## orthorhombic LiScZrON2 in Imm2
r2SCAN+rVV10 results
magnetic moment: 0.00 μB per atom

## Eu3Dy2Si3 in P63/mcm
r2SCAN results
remark: 4f moments left out; the magnetic order is undecided
magnetic moment: 0.00 μB per atom

## tetragonal Y2HfSi in P42/n
r2SCAN results
remark: the magnetic order is undecided
magnetic moment: 0.32 μB per atom

## monoclinic InTaO in Cm
r2SCAN results
magnetic moment: 0.00 μB per atom

## trigonal Zr3TaRe6Zn2 in P3m1
r2SCAN results
magnetic moment: 0.00 μB per atom

## ZnPtCrO3 in Cm
r2SCAN+U results
remark: the magnetic order is undecided
magnetic moment: 0.47 μB per atom

## rhombohedral Mn4BiAs2 in R-3m
r2SCAN results
magnetic moment: 0.00 μB per atom

## monoclinic ScTi3O6 in P21/m
r2SCAN+U results
magnetic moment: 0.00 μB per atom

## CoGaTaS5 in P21/m
r2SCAN+rVV10 results
magnetic moment: 0.00 μB per atom

## trigonal Zr6CO8Se2 in P-3m1
r2SCAN+rVV10 results
magnetic moment: 0.00 μB per atom

## orthorhombic NaMn3O6 in Cmcm
r2SCAN+U+rVV10 results
magnetic moment: 0.00 μB per atom

## trigonal Ca2ScS3 in P-3m1
r2SCAN results
magnetic moment: 0.00 μB per atom

## orthorhombic MgCdZnO3 in Pna21
r2SCAN results
magnetic moment: 0.00 μB per atom

## Sr5GeSb2 in Pnma
r2SCAN+rVV10 results
magnetic moment: 0.00 μB per atom

## monoclinic LaMnHfO5 in C2
r2SCAN+U results
remark: the magnetic order is undecided
magnetic moment: 0.50 μB per atom

## orthorhombic Sc2Te2S in Ibca
r2SCAN+rVV10 results
magnetic moment: 0.00 μB per atom

## trigonal NaCoTaS3 in P3m1
r2SCAN results
magnetic moment: 0.00 μB per atom

## FeCo3 in Immm
r2SCAN results
magnetic moment: 2.15 μB per atom

## epsilon-InSe
r2SCAN+rVV10 results
magnetic moment: 0.00 μB per atom

## orthorhombic WNiBe in Pnma
r2SCAN results
magnetic moment: 0.00 μB per atom

## orthorhombic NiZrSe5 in Pmn21
r2SCAN+rVV10 results
magnetic moment: 0.00 μB per atom

## tetragonal InGe2 in I41/amd
r2SCAN results
magnetic moment: 0.00 μB per atom

## 2H-NbSe2 in P63/mmc
r2SCAN+rVV10 results
remark: the magnetic order is undecided
magnetic moment: 0.29 μB per atom

## tetragonal Au2TiSi in I4/mmm
r2SCAN results
magnetic moment: 0.00 μB per atom

## Ni2B in I4/mcm
r2SCAN results
magnetic moment: 0.00 μB per atom

## BiSnTe3 in P-31m
r2SCAN+rVV10 results
magnetic moment: 0.00 μB per atom

## CaTiRhAgBi3 in P21/m
r2SCAN results
remark: the magnetic order is undecided
magnetic moment: 0.06 μB per atom

## NiFe2Cl6 in P21
r2SCAN+U+rVV10 results
remark: the magnetic order is undecided
magnetic moment: 1.11 μB per atom

## VAsO4F in P2/c
r2SCAN+U+rVV10 results
remark: the magnetic order is undecided
magnetic moment: 0.14 μB per atom

## trigonal SbSiTe4 in P-3
r2SCAN+rVV10 results
magnetic moment: 0.00 μB per atom

## rhombohedral Ti3Tc2Os2Sb2 in R-3m
r2SCAN results
magnetic moment: 0.00 μB per atom

## orthorhombic TiPtCu2 in Pmm2
r2SCAN results
magnetic moment: 0.00 μB per atom